Computed values

* Sc₂RhZn in P4/mmm: HSE06 elastic modulus C33 137.3 GPa, elastic modulus C44 68.78 GPa, Hill-averaged Poisson ratio 0.275, polycrystalline P-wave velocity 5.428 km/s, transverse wave speed cT in a polycrystalline solid 3.024 km/s, θD^el 385.1 K
* Na₂CaGeCl₆ in R3, at 1 gigapascals: r²SCAN softest optical mode frequency at q = 0 (negative if unstable) 81.16 cm^-1, ⟨ε∞⟩ 3.157, zero-frequency electronic refractive index (directional average) 1.777, optical birefringence (extraordinary minus ordinary) 0.004
* PS2 in P21: DD-RSH-CAM+SOC calculated bandgap energy 2.76 eV
* Nb₅Ir in P2/m: HSE12s V/N 17.0 Å³ per atom
* Pt₅Mg in P4/mmm: r²SCAN formation energy -0.30 eV per atom
* NaBiTe2 in R-3m: r²SCAN calculated bandgap energy 1.41 eV
* Sn₂Si₃C₃ in Pm, (100) biaxial strain, ε = -0.5%: rSCAN DOS within ~0.2 eV of EF 0.178 states/eV per atom
* Cd2SnO4 in C2/m: r2SCAN+D3(BJ)-ATM formation energy -1.49 eV per atom
* SbB₃N₄ in P4̄m2: r²SCAN crystallographic density Dx 5.322 g/cm³, ⟨dNN⟩ 1.677 Å, cell length a 2.636 Å, cell length c 9.438 Å, average Sb-site bond length (4 nearest neighbors) 2.477 Å
* NbRuNiCu in Pmmm: LDA formation energy -0.18 eV per atom
* Pb₂TeBr₂ in R3̄m: vdW-DF3-opt2 electron effective mass 0.22 m_0
* Cd3Ga3As3SeS2 in Cm: PBEsol formation energy -0.45 eV per atom
* full-Heusler TaFe₂Al, (110) biaxial strain, ε = +2.4%: HSE06 calculated bandgap energy 1.41 eV
* InGaZnO4 in R3m, -1% biaxial strain in the (10-10) plane: SOGGA11 strain energy per atom 1.844 meV/atom, average in-plane normal stress (+ tensile, − compressive) -2.041 GPa
* CdLa₂N₂ in I4/mmm: r²SCAN formation energy -1.09 eV per atom
* NaBaLaCl₆ in P3: r²SCAN V/N 26.2 Å³ per atom
* BiSbTi4O11 in Cm: PBEsol (remark: doubtful: the cell and its end members may not have kept one structure) E_mix (ref. Bi₂Ti₄O₁₁ and Sb₂Ti₄O₁₁, both C2/m) -0.540 meV/atom
* MgAu₂Sn in P4/mmm: PBEsol (remark: without LO-TO splitting) ω_max(Γ) 212 cm^-1
* ordered Sc₀.₆Ga₀.₄N in R3̄m: r²SCAN (remark: doubtful) direction-averaged lattice contribution to the thermal conductivity at 300 K 8.674 W m-1 K-1, phonon thermal conductivity along the c-axis at 300 K 5.404 W m-1 K-1, isotopically pure lattice thermal conductivity κ_pure at 300 K, averaged over x, y and z 8.723 W m-1 K-1
* ordered WSi₀.₅Ge₀.₅ in Pmmm, constrained to the Ti₂SiGe lattice: TPSS DOS within ~0.2 eV of EF 0.779 states/eV per atom, average band velocity magnitude at EF 5.180 10⁵ m/s
* Rb₃NbSe₄ in I4̄3m: PET-OMat-S (machine-learned potential) (remark: doubtful: the cell is unstable against strain in DFT) elastic modulus C11 30.04 GPa, elastic modulus C12 3.07 GPa, elastic modulus C44 -1.77 GPa
* ordered Sn₀.₂₅Ge₀.₇₅ in R3m, (0001) biaxial strain, ε = +1.5%: PET-OMAD-S (machine-learned potential) strain energy per atom 3.963 meV/atom, average in-plane normal stress (+ tensile, − compressive) 1.643 GPa
* Ta3TiMo2 in P4/mmm: PBEsol (remark: without LO-TO splitting) ω_max(Γ) 231 cm^-1
* Ir₃Zn in P4/mmm: MACE-MPA-0 (machine-learned potential) incompressibility 268 GPa